Calculated properties

| crystal | space group | case | theory | remark | energy relative to the ferromagnetically initialized state [meV per Fe atom] |
|---|---|---|---|---|---|
| FePtF6 | P-31c, No. 163 | no spin | DFT (PBEsol) | - | 1006 |
| Sr2FeAsO6 | I4/m, No. 87 | spins alternating (001) planes | HSE06 hybrid DFT | doubtful: it includes the strain energy of another functional's geometry | -29.98 |